Simulation summary

[r2SCAN+rVV10] borophosphosilicate glass with three B and two P to 14 Si (modelled as Si28B6P4O75), reaction B-O + HF → B-F + H-O of one molecule with one B-O bond, at one 1.36 Å bond picked for a low transition state, with the attacked B bonded to 3 O, and the leaving O to 1 B and 1 Si at an angle of 139° to the bond, in the product (remark: the glass is a bond-switching model; the attacked bond doesn't fully break): internuclear distance r between the attacked boron and the leaving oxygen = 1.73 angstrom, B···F separation of the attacked centre and the guest molecule's F = 1.40 angstrom, distance between the attacking molecule's fluorine and the transferring hydrogen = 2.23 angstrom, separation between the departing oxygen and the hydrogen being transferred = 0.97 angstrom